Computed values

Task: estimate the DFT-PBEsol result for rock salt indium nitride (Fm-3m, no. 225) ((001) in-plane biaxial strain of -1.5%).
Answer: min. optical phonon freq. at Γ (imag. as negative) 212.0 cm^-1